First-principles data

Formula, Case, Theory, Energy relative to the unstrained cell [meV/atom], "Mean in-plane stress, positive in tension [N/m]"
WMoS4, "sheet, -0.5% biaxial strain in its plane", Stillinger-Weber (force field), 0.645, -0.743